Simulation summary

ordered Ta0.25Nb0.75N (No. 5), C2 ordering, 44% unlike pairs by SCAN → DOS near EF (about ±0.4 eV) 0.090 states/eV per atom
beta-BiPd, biaxial ε∥ = -1.6%, (100) plane by WC → DOS near EF (about ±0.4 eV) 0.439 states/eV per atom
rock-salt ScC (Fm-3m) by SevenNet-l3i5 (machine-learned potential) (remark: without LO-TO splitting) → highest phonon wavenumber at q = 0 (without LO–TO splitting) 448 cm^-1
Sb2V2P3Cl3 (No. 25), at p = 0.5 GPa by MACE-MPA-0 (machine-learned potential) → volume per atom 23.8 Å³/atom
Rb2PbSnIBr5 (Pmmm) by MACE-MPA-0 (machine-learned potential) (remark: without LO-TO splitting) → highest phonon wavenumber at q = 0 (without LO–TO splitting) 173 cm^-1
Mo6PtAl (P-4m2), +3% uniaxial strain along [100], other dimensions held by PBEsol → DOS near EF (about ±0.4 eV) 0.767 states/eV per atom, energy difference ΔE with respect to the unstrained lattice 18.68 meV/atom, stress along the uniaxial loading direction (positive for tension) 12.96 GPa
intermetallic RuRh2Ni (No. 156), in the RuCo2Ni lattice by PBEsol → product of resistivity and electron mean free path in the ab plane 4.520 10⁻¹⁶ Ω m², ρ × λ parallel to the c axis 5.112 10⁻¹⁶ Ω m²
intermetallic Mn3Co3Pt2 (No. 99), uniaxial strain ∥ [110]: -1.2% by PET-OMat-S (machine-learned potential) (remark: not the ground state) → volume per atom 13.1 Å³/atom